Computed values

pyrite PdSe$_{2}$, point defect Cu$_{Pd}$, 1 in 8 / vdW-DF-cx (remark: doubtful: it includes the strain energy of another functional's geometry) / substitution energy 0.43 eV
demicheleite-(I) (BiIS), point defect Se$_{S}$, 1 in 8 / PBE+D3 (remark: doubtful: it includes the strain energy of another functional's geometry) / substitution energy 0.11 eV
corundum-type In$_{2}$O$_{3}$, point defect Si$_{In}$, 1 in 12 / r2SCAN / substitution energy -0.69 eV
w-BN in P63mc, C substituting for N, 1 in 36 / PBEsol (remark: doubtful: it includes the strain energy of another functional's geometry) / substitution energy 4.62 eV
AlGa$_{3}$P$_{4}$ in P$\bar{4}$3m, point defect Si$_{Al}$, 1 in 4 / PET-OMat-S+D3(BJ) (machine-learned potential) / substitution energy 0.93 eV
Mo$_{3}$S$_{2}$Te$_{6}$W in P$\bar{6}$m2, point defect Cl$_{S}$, 1 in 6 / PBEsol (remark: doubtful: it includes the strain energy of another functional's geometry) / substitution energy 0.67 eV
GaInSb$_{2}$ in P3m1, point defect Zn$_{In}$, 1 in 9 / r2SCAN / substitution energy 0.33 eV
CuSi$_{2}$Zr in P4/nmm, point defect Ga$_{Si}$ (8-fold site), 1 in 16 / MACE-MPA-0 (machine-learned potential) / substitution energy 0.39 eV
wurtzite SeZn in P6$_{3}$mc, point defect P$_{Se}$, under +2% of biaxial strain in the (0001) plane, 1 in 18 / LDA (remark: doubtful: it includes the strain energy of another functional's geometry) / substitution energy 2.03 eV
NbWSe4 in P-6m2, V substituting for W, 1 in 4 / PBE+D3(BJ) / substitution energy -0.21 eV
AlGa$_{3}$O$_{6}$ in Cm, point defect Si$_{Ga}$ (site 2 of 3), 1 in 9 / RPBE (remark: doubtful: it includes the strain energy of another functional's geometry) / substitution energy -0.72 eV
HfSiC2 in P3m1, Ga substituting for Si (site 1 of 2), 1 in 8 / r2SCAN+rVV10+SOC (remark: doubtful: it includes the strain energy of another functional's geometry) / substitution energy 1.92 eV
Pd$_{3}$PtSi$_{4}$Zr$_{4}$ in Pm, point defect Sc$_{Zr}$ (site 2 of 4), 1 in 8 / PBE / substitution energy 0.12 eV
Ge$_{3}$N$_{8}$Si$_{2}$Zr in Imm2, point defect Bi$_{Ge}$ (6-fold site), 1 in 6 / PBEsol (remark: doubtful: it includes the strain energy of another functional's geometry) / substitution energy 4.48 eV
C$_{5}$Hf$_{2}$Si$_{3}$ in P3m1, point defect Y$_{Hf}$ (site 1 of 2), 1 in 8 / MACE-MPA-0 (machine-learned potential) / substitution energy 1.23 eV
Bi$_{2}$SeTe in P3m1, point defect I$_{Se}$ (site 1 of 3), 1 in 9 / PET-OMat-S (machine-learned potential) (remark: doubtful: it includes the strain energy of another functional's geometry) / substitution energy 0.18 eV